Simulation summary

Compound	Space group	System	Method	Remark	E_f [eV atom⁻¹]	expt.
monoclinic SnZrSe₄	#12	-	PBE+D3(BJ)	-	-0.80	-
monoclinic Zr₃Hf₃N₆SO₂	#8	-	MACE-MPA-0+D3(BJ) (machine-learned potential)	-	-2.07	-
baddeleyite (zirconium oxide)	-	-	PBE	doubtful: it includes the strain energy of another functional's geometry	-3.44	formation enthalpy -1097.5 kJ/mol (α, 298 K)
cubic ordered Sn₀.₂₅Si₀.₇₅C	#215	-	PET-OMAD-S (machine-learned potential)	-	0.08	-
triclinic PbSnGe₂Se₂S₂	#1	-	PBEsol	-	-0.35	-
1T-platinum ditelluride	-	-	AM05	-	-0.28	formation enthalpy -14 kcal/mol, or -0.202 eV/atom (298 K)
orthorhombic WTe₂ (tungsten telluride)	#31	-	r²SCAN+SOC	doubtful: it includes the strain energy of another functional's geometry	-0.07	formation enthalpy -38 kJ/mol (single crystal, 298.15 K, fluorine combustion calorimetry)
orthorhombic Sn₃MoO₈	#65	-	r²SCAN	doubtful: it includes the strain energy of another functional's geometry	-1.88	-
Zr3Al	P63/mmc	-	r²SCAN	-	-0.31	-
KSn2Cl5	I4/mcm	-	PBEsol	doubtful: it includes the strain energy of another functional's geometry	-1.32	-
rhombohedral AlScLu₂O₆	#146	-	MACE-MPA-0 (machine-learned potential)	-	-3.55	-
orthorhombic ordered Al₀.₅In₁.₅SbBi	#42	nanosheet, 1 layer thick	PET-OMat-S (machine-learned potential)	doubtful: it includes the strain energy of another functional's geometry	0.12	-